Simulation summary

At the r2SCAN level, monoclinic Zn3GeO5 (space group #4) shows a crystal density of 5.06 g/cm3, a formation energy with respect to competing phases of 33 meV atom⁻¹ and a cohesion energy of 4.19 eV atom⁻¹.
According to r2SCAN+rVV10, Rh2WO6 (space group P42/mnm) has a crystal density of 8.37 g/cm3, a formation energy with respect to competing phases of -10 meV atom⁻¹ and a cohesion energy of 5.67 eV atom⁻¹.
At the r2SCAN level, Cr4AlC3 (space group P63/mmc) shows a crystal density of 5.49 g/cm3, a cohesion energy of 5.07 eV atom⁻¹ and a DOS at the Fermi level of 0.722 per eV per atom.
At the r2SCAN level, orthorhombic Ti7B10C2 (space group #71) shows a crystal density of 4.72 g/cm3, a formation energy with respect to competing phases of 105 meV atom⁻¹, a cohesion energy of 6.77 eV atom⁻¹ and a DOS at the Fermi level of 0.17 per eV per atom.
According to r2SCAN+rVV10, LiCoTaS3 (space group P3m1) has a crystal density of 5.89 g/cm3, a formation energy with respect to competing phases of 52 meV atom⁻¹ and a cohesion energy of 5.12 eV atom⁻¹.
At the r2SCAN+U level, tetragonal CuO (space group #84) shows a crystal density of 6.58 g/cm3. In the lab, CuO (C2/c) shows a density of 6.4 g/cm³ (293 to 298 K).
At the r2SCAN level, tetragonal MgHgSi2P4 (space group #82) shows a crystal density of 4.01 g/cm3, a formation energy with respect to competing phases of -5 meV atom⁻¹ and a cohesion energy of 3.46 eV atom⁻¹.
According to r2SCAN, Ag2MgO2 (space group P-1) has a crystal density of 6.28 g/cm3, a formation energy with respect to competing phases of 54 meV atom⁻¹, a cohesion energy of 3.85 eV atom⁻¹ and a DOS at the Fermi level of 0.05 per eV per atom.
According to r2SCAN+rVV10, monoclinic Co2RuSb4 (space group #12) has a crystal density of 8.79 g/cm3, a formation energy with respect to competing phases of 140 meV atom⁻¹, a cohesion energy of 4.02 eV atom⁻¹ and a DOS at the Fermi level of 0.54 per eV per atom.
At the r2SCAN+rVV10 level, Cu2SiSeO6 (space group Immm) shows a crystal density of 5.15 g/cm3, a formation energy with respect to competing phases of 260 meV atom⁻¹, a cohesion energy of 4.52 eV atom⁻¹ and a DOS at the Fermi level of 0.09 per eV per atom.
At the r2SCAN level, orthorhombic NiPd6Se4 (space group #18) shows a crystal density of 8.90 g/cm3, a formation energy with respect to competing phases of 44 meV atom⁻¹, a cohesion energy of 3.83 eV atom⁻¹ and a DOS at the Fermi level of 0.43 per eV per atom.
At the r2SCAN level, LaNiRhAl5 (space group Imm2) shows a crystal density of 5.11 g/cm3, a formation energy with respect to competing phases of 17 meV atom⁻¹, a cohesion energy of 4.74 eV atom⁻¹ and a DOS at the Fermi level of 0.32 per eV per atom.